Computed values

formula & symmetry & case & experiment & theory & remark & result \\
\hline
C54 titanium disilicide & - & (001) top surface, in-plane current perpendicular to [110], single crystal, fully diffuse surfaces, axes chosen so that a < b < c & - & r²SCAN + a Boltzmann size-effect model & not checked against measurements; its bulk resistivity comes from a calculation that missed its lab check & 295 K resistivity of a square nanowire, 5 nm × 5 nm cross-section 30.7 μΩ-cm; 295 K resistivity of a square nanowire, 10 nm × 10 nm cross-section 20.7 μΩ-cm; 295 K resistivity of a square nanowire, 20 nm × 20 nm cross-section 15.5 μΩ-cm \\
amorphous TiO$_{2}$ with 4.1×10¹⁴ OH/cm² & - & MoO2Cl2 adsorbed on a full inhibitor layer of butanethiol (bound by BuSH + OH* → C4H9S* + H2O; 2.7 per nm²), less one molecule per cell,, 1.46 nm² slab cell, gas phase at 10 Pa & - & transition-state theory on ωB97M-V//r²SCAN+rVV10 & not checked against measurements; one patch of a glass that a learned potential made; with estimated vibrations & log10 θ$_{eq}$ of the intact molecule at 400 °C, neglecting reactions -2.5 \\
amorphous HfO$_{2}$ with 6.7×10¹⁴ OH/cm² & - & inhibitor layer of trimethylamine (bound by NMe3 → NMe3*), lateral cell area 1.19 nm², 0.8 molecules per square nanometre & - & transition-state theory on HSE06-D3(BJ)//r²SCAN+rVV10 & r2SCAN+rVV10 missed its lab check on layers' densities and losses; one patch of a glass that a learned potential made; this layer may not form & log10 of the rate coefficient for molecular desorption in s⁻¹ at 150 °C 4.3; log10 of the rate coefficient for molecular desorption in s⁻¹ at 250 °C 6.8; log10 of the rate coefficient for molecular desorption in s⁻¹ at 350 °C 8.5; log10 of the rate coefficient for molecular desorption in s⁻¹ at 450 °C 9.6 \\
cubic Cu (copper) & Fm$\bar{3}$m & pair of substitutional ruthenium atoms on the Cu sublattice, 108-site cell, d$_{pair}$ = 3.64 Å, site-to-site distance 3.57 Å, 4 host neighbors in common & - & r²SCAN & this method missed its lab check on indium's pairs in Cu and Ag; the interaction reaches far, so further shells and periodic images may matter; may not be converged with the k-mesh & binding energy (positive for attraction) -0.013 eV \\
H interstitial in amorphous In-Ga-Zn-O (In:Ga:Zn = 5:1:6) & - & q = -1, H attached to an O that binds Zn at 2.14 Å, In at 2.20 Å and In at 2.40 Å, with the second-nearest O 1.61 Å from H & - & r²SCAN & a learned potential made the glass; this method's wavenumbers just missed their lab check & O-H stretching frequency in the harmonic approximation 2966 cm⁻¹; O–H bond distance 1.002 Å; net Bader charge of H 0.59 e \\
gas-phase ligand substitution of MoF$_{6}$ with SiH$_{3}$N(CH$_{3}$)$_{2}$, giving Mo(N(CH$_{3}$)$_{2}$)F$_{5}$ and releasing SiH$_{3}$F & - & - & - & r²SCAN-D4//ωB97X-D3(BJ) & not checked against measurements & ΔH$_{rxn}$ at 298 K -87.4 kJ mol⁻¹ \\
InGaZnO$_{4}$ quenched into the amorphous state at 3 K ps⁻¹ & - & O atom (bonded to 3 Ga; 2.91 Å from the defect) at an O vacancy (charge +2; the missing O was bonded to 3 In; nearest metals In at 1.9 Å, In at 2.3 Å, In at 2.3 Å, Ga at 3.0 Å and Ga at 3.5 Å) & - & r²SCAN & not checked against measurements; a learned potential made the glass; without the cell's charged background, about 0.2 eV higher per unit of positive charge; with the core hole its sign may differ & initial-state ΔBE(O 1s) vs. the O mean in the defect-free film 0.16 eV; O 1s binding energy shift without final-state effects, relative to the same atom in the absence of the defect 0.33 eV \\
decomposition of surface-bound CO into carbon and O adatoms on Rh(211) & - & - & - & RPBE//rev-vdW-DF2 & - & forward activation barrier from the adsorbed reactant 2.07 eV; E$_{TS}$ relative to the gas-phase reactant 0.31 eV \\
orthorhombic ZrSi$_{2}$ (zirconium disilicide) & Cmcm & (021) surface, outer planes as cut: Si/Zr/Zr/Si at depths of 0.0/0.7/0.9/1.6 Å, axes: 3.7 × 14.8 × 3.7 Å & ZrSi2 (Cmcm): work function 3.95 eV & RPBE//rev-vdW-DF2 & not checked against measurements & work function Φ 3.71 eV \\
the gas-phase ion-pair formation e⁻ + CoI(CO)2 → CoI(CO)⁻ + CO⁺ + e⁻ & - & - & - & ωB97M-V//ωB97X-D3(BJ) & not checked against measurements; unsure, as CCSD(T) disagrees; spin-contaminated & reaction threshold energy from thermochemistry at 0 K 13.36 eV \\
amorphous In$_{2}$O$_{3}$ containing an H_i defect & - & 180-atom model no. 2 & - & r²SCAN & a learned potential made the glass; the activation energy is too high, to judge by measurements & effective long-range hopping barrier with the deepest site as energy zero, charge +1 1.32 eV \\
Mn substituting for Al at the Σ5 (310)[001] symmetric tilt grain boundary in L12 Al3Sc & - & 0.95 solute atoms per nm² & - & GGA-PBEsol & - & magnetic moment of the Mn solute 2.18 Bohr magnetons \\
Y-doped monoclinic Hf$_{0.5}$Zr$_{0.5}$O$_{2}$ (P21/c) with 6.25% of cation sites doped, charge-compensating O vacancies on 1.56% of O sites and uncompensated O vacancies on a further 3.12% & - & 0 GPa, Hf$_{15}$Zr$_{15}$Y$_{2}$O$_{61}$ quasirandom supercell, single configuration & - & r²SCAN+rVV10 & only r2SCAN+rVV10 found the lowest electronic state & calculated density 7.717 g cm⁻³ \\
gaseous NbF3 & - & name: niobium trifluoride & - & PBE0-D3(BJ)//ωB97X-D3(BJ) & the singlet is spin-contaminated, so the true gap may differ much; a ground state's spin is unsure & singlet–triplet electronic energy gap (E$_{S}$ − E$_{T}$) 0.16 eV \\
Cu$_{2}$O(100) with 5.6 bridging OH per 100 Å² (model for the native oxide on copper) & - & reaction C5H7O2* + H2 → Hacac + H* at a full inhibitor layer of acetylacetone (enol) (bound by Hacac + OH* → C5H7O2* + H2O; 2.8 per nm²), 1.43 nm² slab cell, gas phase at 10 Pa & - & transition-state theory on rev-vdW-DF2//r²SCAN+rVV10 & r2SCAN+rVV10 missed its lab check on layers' densities and losses; a higher saddle may lie on the way & log10(net TOF / s⁻¹) at 150 °C, without competing reactions -8.5; log10(net TOF / s⁻¹) at 250 °C, without competing reactions -6.3; log10(net TOF / s⁻¹) at 350 °C, without competing reactions -4.8; log10(net TOF / s⁻¹) at 450 °C, without competing reactions -3.7 \\
a-SiO$_{2}$ with CH$_{3}$ bonded to surface Si at 4.1 groups/nm² & - & C atom (in a molecule with no bond to the surface; bonded to H and 2 C; one of 5 alike) of intact adsorbed SiPh(OMe)3, coverage 0.69 × 10¹⁴ cm⁻² & - & r²SCAN ΔSCF on r²SCAN+rVV10 geometries & its lab check passed, but had no case like this; one small patch, and a learned potential made the glass & C 1s XPS binding energy referred to the vacuum level of the surface before adsorption and calibrated to a single measured peak 289.11 eV \\
ReOF⁻(g) → ReO(g) + F⁻(g) & - & - & - & ωB97M-V//ωB97X-D3(BJ) & not checked against measurements; a ground state's spin is unsure; lacks the spin-orbit correction & energy of dissociation at 0 K 4.65 eV \\
shorted PbTiO$_{3}$-based FeCAP (P4mm phase, (001) orientation) with Pt(001) electrodes & - & 17 cation planes thick, ending in TiO2, fcc Pt strained to fit the film, abrupt single-domain model, with Zr in place of all the outermost cations at its top interface, polarized toward the top interface & - & r²SCAN+rVV10 & not checked against measurements; a band edge is near the Fermi level in r2SCAN+rVV10, so carriers may spill into the film & n-type Schottky barrier shift at the top interface with respect to the stoichiometric case 1.49 eV \\
gas-phase reaction SiMe3(O2CH) → SiMe3 + O2CH & - & - & - & a collision-limit estimate on PBE0-D3(BJ) & not checked against measurements & upper-bound log10 k(p→∞) at 200 °C, with k in s⁻¹ -34.8; upper-bound log10 k(p→∞) at 300 °C, with k in s⁻¹ -25.4; upper-bound log10 k(p→∞) at 400 °C, with k in s⁻¹ -18.8 \\
near-interface Ge dangling-bond defect backed by one Ge and two O in GeO$_{2}$ on Ge(001) (model 2) & - & 1.1 Å into the amorphous GeO2 from interface 1, total charge 0, reaction: Ge• + H2 → Ge-H + H & - & HSE & one path at one site in one model; the products have a lower arrangement; not checked against measurements & E$_{TS}$ − E$_{FS}$ 0.03 eV; ΔE = E$_{final}$ − E$_{initial}$ 1.24 eV \\
NaCl-type Al$_{0.67}$Sc$_{0.33}$N with B substituting 2.08% of the cations & - & 0 GPa, Al$_{31}$Sc$_{16}$BN$_{48}$ quasirandom supercell, single configuration & - & r²SCAN+rVV10 & - & effective coordination number of Al 5.8; d$_{mean}$(Al), bond length 2.063 Å; effective coordination number of Sc 5.9; d$_{mean}$(Sc), bond length 2.161 Å; effective coordination number of B 3.0; d$_{mean}$(B), bond length 1.497 Å \\
aqueous cleavage of the Si-O bond of SiH3-OSiH3 (a cluster model of hydrogen silsesquioxane) by acid hydrolysis with H3O⁺ & - & 1 M etchant, 3 more waters treated explicitly, associative channel & - & r²SCAN-D4/SMD//B3LYP-D4 & this method missed its lab check; probably too high, as the hydronium must stay beside the bond & Gibbs free energy of the reactant complex relative to the separated reactants at 25 °C 36.2 kJ mol⁻¹; relative free energy ΔG of the adduct IM1 at 25 °C (separated reactants taken as zero) 71.6 kJ mol⁻¹; relative Gibbs energy of TS2 (hydrogen transfer, 25 °C, separated reactants as zero) 69.0 kJ mol⁻¹; relative free energy at 25 °C of the adduct formed as the second intermediate, with the sum of the isolated reactants set to zero 70.0 kJ mol⁻¹; Gibbs energy of the third activated complex (breaking of the Si-O bond and transfer of H) minus that of the separated reactants at 25 °C 69.1 kJ mol⁻¹; product-complex free energy at 25 °C, referenced to the free reactants 44.4 kJ mol⁻¹ \\
rhombohedral barium titanium oxide & - & substitutional La impurity at the Ti site & - & r²SCAN with HSE06 band edges + a polaron self-interaction correction & such peaks were too low in GaN; this method missed its lab check on levels & free-to-bound emission peak (radiative electron capture, initial q = 0) 2.23 eV \\
adsorbate-free Si(001)-(2×1) & - & reaction Si2H6(g) → Si2H5* + H* (dissociative adsorption) at the two atoms of one dimer (bare Ge and bare Ge), 2.36 nm² supercell & - & RPBE//r²SCAN+rVV10 & not checked against measurements & adsorption energy before reaction, E(adsorbed) − E(separated) 0.15 eV; reaction energy ΔE, separated reactants → product -0.89 eV \\